DFT results

At the transition-state theory on optB88-vdW//r2SCAN+rVV10 level, the reaction Hf(NMe2)4 → HfC8H24N4(H)* (in which the surface's O-H bond parts, with what it took from the surface in brackets; Hf(NMe2)4 = tetrakis(dimethylamido)hafnium) at a full inhibitor layer of 1,2-ethanedithiol (bound by ethanedithiol + OH* → C2H5S2* + H2O; 3.3 per nm²) on amorphous HfO2 with 6.7 OH/nm² (1.19 nm² cell, gas at 10 Pa) (remark: not checked against measurements; one patch of a glass that a learned potential made; other bonds change too; the product can fall back, so it assumes a further step that takes 1 s; with estimated vibrations) shows a common logarithm of the net per-site reaction rate in s⁻¹ at 150 °C, competition from other reactions ignored of -5.2, a common logarithm of the net per-site reaction rate in s⁻¹ at 250 °C, competition from other reactions ignored of -8.2 and a common logarithm of the net per-site reaction rate in s⁻¹ at 350 °C, competition from other reactions ignored of -10.2.
At the r2SCAN+rVV10 level, the reaction [C3H5O]* + Ru(tmm)(CO)3 → [C3H5O]Ru(tmm)(CO)2* + CO (Ru(tmm)(CO)3 = tricarbonyl(trimethylenemethane)ruthenium) at a full inhibitor layer of acetone (bound by acetone → C3H5O* + ½ H2; 3.4 per nm²) on bare (100) face of TiN (1.78 nm² cell) (remark: not checked against measurements; a higher saddle may lie on the way; from a constrained structure, not a true saddle; the constraint may raise the top; the true top may be higher) shows an ETS relative to the separated reactants of 2.21 eV.
According to transition-state theory on rev-vdW-DF2//r2SCAN+rVV10, the reaction HfCl4 → HfCl3* + Cl* at a full inhibitor layer of phenol (bound by phenol → C6H5O* + ½ H2; 2.7 per nm²), less one molecule per cell, on clean W(110) surface (1.48 nm² cell, gas at 10 Pa) (remark: not checked against measurements; the product can fall back, so it assumes a further step that takes 1 s; with estimated vibrations) has a common logarithm of the net per-site reaction rate in s⁻¹ at 150 °C, competition from other reactions ignored of -5.7, a common logarithm of the net per-site reaction rate in s⁻¹ at 250 °C, competition from other reactions ignored of -4.5 and a common logarithm of the net per-site reaction rate in s⁻¹ at 350 °C, competition from other reactions ignored of -3.7.
At the HSE06-D3(BJ)//r2SCAN+rVV10 level, the reaction O-H* + Ru(tmm)(CO)3 → O-Ru(CO)3(tmm·H)* (Ru(tmm)(CO)3 = tricarbonyl(trimethylenemethane)ruthenium) at a full inhibitor layer of (dimethylamino)trimethylsilane (bound by SiMe3(NMe2) + H* → SiC3H9* + C2H7N; 2.3 per nm²), less one molecule per cell, on hydroxylated rutile SnO2(110), with 4.7 terminal OH and 4.7 bridging OH per nm² (1.29 nm² cell) (remark: not checked against measurements; sensitive to the slab's thickness) shows an ETS relative to the separated reactants of 0.68 eV, a transition-state energy relative to the adsorbed state of 1.44 eV, a transition-state destabilization by the inhibitor (positive if raised), inhibited minus uninhibited surface at their respective best sites of 0.03 eV and a ΔEr for forming the adsorbed products from the non-interacting reactants of -0.57 eV.
According to r2SCAN+rVV10, the reaction O-H* + Hf(MeCp)2Me(OMe) → O-Hf(MeCp)2Me* + MeOH (Hf(MeCp)2Me(OMe) = methoxo(methyl)bis(methylcyclopentadienyl)hafnium) on dried amorphous SiO2, with strained, exposed Si and 1.4 free OH per nm² (1.45 nm² cell) (remark: one patch of a glass that a learned potential made; the slab has a lower form) has an atoms-in-molecules (AIM) charge of the reacting H atom at the transition state of 0.64 e and an atoms-in-molecules (AIM) charge of the reacting Hf atom at the transition state of 2.28 e.
At the r2SCAN+rVV10 level, MoO2Cl2 adsorbed on a full inhibitor layer of (dimethylamino)dimethyl(octyl)silane (bound by SiMe2(nOct)(NMe2) → SiC12H28N* + ½ H2; 2.6 per nm²), less one molecule per cell, on clean Mo(110) surface (1.54 nm² cell) (remark: it binds more strongly between the inhibitors; the adsorbed precursor is ionized, so this holds only at about one per cell) shows a d_min(Mo_molecule–H_inhibitor) of 3.05 Å, a vertical position of the precursor's Mo atom relative to the topmost non-hydrogen atom of the unperturbed layer, positive above of -1.7 Å and a Bader charge of the adsorbate of -0.59 e.
According to r2SCAN+rVV10, H2 adsorbed on a full inhibitor layer of bis(dimethylamino)dimethylsilane (bound by SiMe2(NMe2)2 → SiC4H12N* + C2H6N*; 1.3 per nm²) on bare C54-TiSi2(001) slab (1.57 nm² cell) (remark: the slab has a lower form) has a minimum H(molecule)–Ti(surface) distance of 1.96 Å and a relative lengthening of the adsorbate's most stretched H-H bond on adsorption of 8 %.
According to transition-state theory on rev-vdW-DF2//r2SCAN+rVV10, bis(ethylcyclopentadienyl)ruthenium adsorbed on a full inhibitor layer of bis(dimethylamino)dimethylsilane (bound by SiMe2(NMe2)2 → SiC6H17N2* + ½ H2; 0.7 per nm²) on clean Co(0001) surface (1.47 nm² cell, gas at 10 Pa) (remark: not checked against measurements; with estimated vibrations) has a common logarithm of the fraction of sites occupied by the intact molecule at equilibrium at 250 °C, disregarding reactions of -6.5.
At the rev-vdW-DF2//r2SCAN+rVV10 level, the reaction Ru(PhEt)(Et-chd·H)* + H2 → Ru(Et-chd·H)(H2)* + PhEt (with further changes of bonds, with the co-reactant's H-H bond parted) on hydroxylated monoclinic ZrO2(-111), with 4.5 bridging OH per nm², carrying the product of O-H* + Ru(PhEt)(Et-chd) → O-Ru(PhEt)(Et-chd·H)* (1.33 nm² cell) (remark: not checked against measurements; a lower path may exist; an unconfirmed saddle; other bonds change too; the saddle may be that of another motion) shows a transition-state energy relative to the adsorbed state of 1.38 eV and an ETS relative to the separated reactants of 1.18 eV.
At the optB88-vdW//r2SCAN+rVV10 level, the reaction [C5H7O2]* + Mo(NMe2)4 → NMe2* + [C5H7O2]Mo(NMe2)3* (Mo(NMe2)4 = tetrakis(dimethylamido)molybdenum) at a full inhibitor layer of acetylacetone (enol) (bound by Hacac + OH* → C5H7O2* + H2O; 3.6 per nm²) on amorphous Al2O3 with 7.2 OH/nm² (1.11 nm² cell) (remark: not checked against measurements; from a constrained structure, not a true saddle; one patch of a glass that a learned potential made; the slab has a lower form; the top may be a constrained point on the way into the layer) shows an ETS relative to the separated reactants of 1.70 eV.
At the r2SCAN+rVV10 level, the reaction Hf(NMe2)4 → Hf(NMe2)3* + NMe2* (Hf(NMe2)4 = tetrakis(dimethylamido)hafnium) at a full inhibitor layer of 1,3-diisopropylimidazol-2-ylidene (bound by IiPr → C9H15N2* + ½ H2; 1.9 per nm²) on bare Ru(0001) (1.57 nm² cell) (remark: not checked against measurements; from a constrained structure, not a true saddle) shows an ETS relative to the separated reactants of 3.92 eV, a transition-state energy relative to the adsorbed state of 4.69 eV and a transition-state destabilization by the inhibitor (positive if raised), inhibited minus uninhibited surface at their respective best sites of 7.12 eV.
At the transition-state theory on optB88-vdW//r2SCAN+rVV10 level, tricarbonyl(trimethylenemethane)ruthenium adsorbed on a full inhibitor layer of butanethiol (bound by BuSH → C4H9S* + ½ H2; 5.9 per nm²) on bare Cu(100) (1.01 nm² cell, gas at 10 Pa) (remark: not checked against measurements; with estimated vibrations) shows a common logarithm of the fraction of sites occupied by the intact molecule at equilibrium at 250 °C, disregarding reactions of -9.8.
At the transition-state theory on optB88-vdW//r2SCAN+rVV10 level, the reaction Mo(CO)6 → Mo(CO)5* + CO on Ge(100)-(2×1), with one H on each dimer atom (1.28 nm² cell, gas at 10 Pa) (remark: r2SCAN+rVV10 missed its lab check on sticking probabilities) shows an Ea(from adsorbed state, 250 °C) in the Arrhenius rate law of 1.29 eV, a log10(k/s⁻¹) from the adsorbed state at 250 °C of 1.3, a base-10 logarithm of the reverse rate coefficient in s⁻¹ at 250 °C of 7.1 and a lg of the reactive collision probability at the surface at 250 °C of -11.2.
According to rev-vdW-DF2//r2SCAN+rVV10, the reaction O-H* + Ru(EtCp)2 → O-Ru(EtCp)* + EtCpH (Ru(EtCp)2 = bis(ethylcyclopentadienyl)ruthenium) at a full inhibitor layer of acetylacetone (enol) (bound by Hacac + OH* → C5H7O2* + H2O; 2.5 per nm²), less one molecule per cell, on disordered RuO2 on Ru(0001) with an OH density of 3.8 nm⁻² (ruthenium native-oxide model) (1.57 nm² cell) (remark: not checked against measurements; its electronic state is in doubt; one patch of a glass that a learned potential made) has a ΔEr for forming the adsorbed products from the non-interacting reactants of 0.62 eV and an overall reaction energy, separated reactants to separated products of 0.97 eV.
According to rev-vdW-DF2//r2SCAN+rVV10, the reaction HfCl4 → HfCl3* + Cl* at a full inhibitor layer of butanethiol (bound by BuSH → C4H9S* + ½ H2; 6.5 per nm²) on bare (110) face of NiAl (0.92 nm² cell) (remark: not checked against measurements; an inhibitor lifts off the surface, over an unknown barrier; from a constrained structure, not a true saddle; includes a rearrangement of the surface; its electronic state is in doubt; the inhibitors move aside, over an unknown barrier) has an ETS relative to the separated reactants of 2.82 eV, a transition-state energy relative to the adsorbed state of 3.12 eV and a transition-state destabilization by the inhibitor (positive if raised), inhibited minus uninhibited surface at their respective best sites of 3.77 eV.
At the r2SCAN+rVV10 level, the reaction MoO2(acac)* + H2 → MoHO2* + Hacac on amorphous WO3 with 4.1 OH per nm² (a model of tungsten's native oxide), carrying the product of MoO2(acac)2 → MoO2(acac)* + acac* (1.46 nm² cell) (remark: a structure isn't fully relaxed; one patch of a glass that a learned potential made; the precursor's own reaction is doubtful) shows a r(Mo–H) for the bond formed, product structure of 1.70 Å.